Compound	Space group	Case	Functional	Remark	E_int of the pair (< 0 for attraction) [eV]
Ta7YSe4	#12	short dopant–dopant distance	r2SCAN meta-GGA	doubtful: it includes the strain energy of another functional's geometry	-0.261